Computed values

In2GaF5 [No. 15], Zn dopant on a Ga site (Zn(Ga)) | r2SCAN+rVV10 with HSE06 band edges (remark: further charges may be stable) | spectral width of the emission at T = 300 K (e⁻ capture, initial q = 0): 0.61 eV
SrSnSi3O9 [No. 188], Si-on-Sn antisite (Si(Sn)) | r2SCAN with HSE06 band edges | spectral width of the emission at T = 300 K (e⁻ capture, initial q = +1): 0.85 eV
AgBS2 [No. 161], Si dopant on a B site (Si(B)) | r2SCAN with HSE06 band edges | photoluminescence linewidth at 300 K for recombination of a valence-band hole with the defect in charge state 0: 0.53 eV
indium trifluoride [No. 167], F vacancy defect (Vac(F)) | r2SCAN with HSE06 band edges | photoluminescence linewidth at 300 K for recombination of a valence-band hole with the defect in charge state -1: 0.78 eV
Y2OS2 [No. 14], Zr dopant on an Y site (Zr(Y)), 4e (0.08, 0.14, 0.32) | r2SCAN with HSE06 band edges (remark: further charges may be stable) | photoluminescence linewidth at 300 K for recombination of a valence-band hole with the defect in charge state 0: 0.44 eV
CsSb(PO4)2 [No. 147], N dopant on an O site (N(O)), 6g (0.06, 0.35, 0.37) | r2SCAN with HSE06 band edges | spectral width of the emission at T = 300 K (e⁻ capture, initial q = 0): 0.82 eV
Sr2ZnS3 [No. 62], Sr-on-Zn antisite (Sr(Zn)) | r2SCAN with HSE06 band edges | spectral width of the emission at T = 300 K (e⁻ capture, initial q = +1): 0.54 eV
Sr2InTaO6 [No. 87], Sr vacancy defect (Vac(Sr)) | r2SCAN with HSE06 band edges (remark: The perfect crystal gains by a distortion that a defect or a carrier set off in another calculation, so it is probably unstable at 0 K, and these numbers are for the undistorted form) | spectral width of the emission at T = 300 K (e⁻ capture, initial q = -1): 0.69 eV